DFT results

| crystal | space group | system | theory | result |
|---|---|---|---|---|
| B₄N₂PSb | #8 | - | r2SCAN-L | density of electronic states g(E) within roughly 0.2 eV on either side of the Fermi level 0.143 states/eV per atom |
| Hf₂NiSi₂ | #12 | under biaxial strain of -1.2% in the (001) plane | HSE12s | density of electronic states g(E) within roughly 0.2 eV on either side of the Fermi level 0.400 states/eV per atom; E(ε) − E(0) 4.605 meV atom⁻¹; mean in-plane normal stress in the tension-positive convention -4.101 GPa |